DFT results

Q: What does r2SCAN give for Nb4SiC2 (Cmcm)?
A: The Im ε_inter at ħω = 3 eV is 14 and the Im ε_inter at ħω = 5 eV is 12.

Q: What does r2SCAN+rVV10 give for Y₅AsTe₅ (C2/m)?
A: The Im ε_inter at ħω = 0.5 eV is 2.2, the Im ε_inter at ħω = 0.75 eV is 4.9, the Im ε_inter at ħω = 1 eV is 7.0, the Im ε_inter at ħω = 1.25 eV is 3.2, the Im ε_inter at ħω = 1.5 eV is 1.9 and the Im ε_inter at ħω = 2 eV is 2.7.

Q: What does r2SCAN give for TaRhIrGa (I4̄m2)?
A: The Im ε_inter at ħω = 3 eV is 27 and the Im ε_inter at ħω = 5 eV is 16.

Q: What does r2SCAN+rVV10 give for YSnSe (I4/mmm)?
A: The Im ε_inter at ħω = 0.5 eV is 5.2, the Im ε_inter at ħω = 0.75 eV is 7.6, the Im ε_inter at ħω = 1 eV is 4.3, the Im ε_inter at ħω = 1.25 eV is 5.3, the Im ε_inter at ħω = 1.5 eV is 11 and the Im ε_inter at ħω = 2 eV is 4.5.

Q: What does r2SCAN give for Zr₂Cu₂Zn (P4/mbm)?
A: The Im ε_inter at ħω = 3 eV is 14 and the Im ε_inter at ħω = 5 eV is 9.0.

Q: What does r2SCAN give for RhCuAuZn (Pmmm)?
A: The Im ε_inter at ħω = 0.5 eV is 44, the Im ε_inter at ħω = 0.75 eV is 36, the Im ε_inter at ħω = 1 eV is 26, the Im ε_inter at ħω = 1.25 eV is 21, the Im ε_inter at ħω = 1.5 eV is 21 and the Im ε_inter at ħω = 2 eV is 18.

Q: What does r2SCAN give for Na₂Au (I4/mcm)?
A: The Im ε_inter at ħω = 3 eV is 1.6 and the Im ε_inter at ħω = 5 eV is 2.0.

Task: estimate the r2SCAN result for CaNbRu2 (P4/mmm).
Answer: Im ε_inter at ħω = 3 eV 16 and Im ε_inter at ħω = 5 eV 11

Task: estimate the r2SCAN result for ScZn₂In (Ama2).
Answer: Im ε_inter at ħω = 0.5 eV 41, Im ε_inter at ħω = 0.75 eV 42, Im ε_inter at ħω = 1 eV 41, Im ε_inter at ħω = 1.25 eV 34, Im ε_inter at ħω = 1.5 eV 29 and Im ε_inter at ħω = 2 eV 20

Q: What does r2SCAN give for LiMgPtAl (F4̄3m)?
A: The Im ε_inter at ħω = 0.5 eV is 27, the Im ε_inter at ħω = 0.75 eV is 33, the Im ε_inter at ħω = 1 eV is 17, the Im ε_inter at ħω = 1.25 eV is 9.4, the Im ε_inter at ħω = 1.5 eV is 5.2 and the Im ε_inter at ħω = 2 eV is 2.5.

Task: estimate the r2SCAN result for V₄Ge₂CN (P3̄m1).
Answer: Im ε_inter at ħω = 0.5 eV 76, Im ε_inter at ħω = 0.75 eV 69, Im ε_inter at ħω = 1 eV 38, Im ε_inter at ħω = 1.25 eV 35, Im ε_inter at ħω = 1.5 eV 26 and Im ε_inter at ħω = 2 eV 18

Task: estimate the r2SCAN+rVV10 result for CaYbAsBr (R3m).
Answer: Im ε_inter at ħω = 3 eV 4.9 and Im ε_inter at ħω = 5 eV 5.3

Q: What does r2SCAN give for Pd2PtAl3 (P4/mmm)?
A: The Im ε_inter at ħω = 3 eV is 9.7 and the Im ε_inter at ħω = 5 eV is 5.5.

Task: estimate the r2SCAN result for LaAmO₄ (R3̄m).
Answer: Im ε_inter at ħω = 3 eV 2.6 and Im ε_inter at ħω = 5 eV 3.3

Q: What does r2SCAN give for LaPt₂Zn₉ (I4₁/amd)?
A: The Im ε_inter at ħω = 3 eV is 12 and the Im ε_inter at ħω = 5 eV is 6.4.

Task: estimate the r2SCAN result for Zn4In2Ga5 (C2/m).
Answer: Im ε_inter at ħω = 0.5 eV 139, Im ε_inter at ħω = 0.75 eV 130, Im ε_inter at ħω = 1 eV 98, Im ε_inter at ħω = 1.25 eV 71, Im ε_inter at ħω = 1.5 eV 50 and Im ε_inter at ħω = 2 eV 29